{"compound": "orthorhombic MgGaON", "space_group": "Pca2₁", "method": "r2SCANh", "remark": "without LO-TO splitting", "highest zone-center phonon frequency [cm-1]": 722}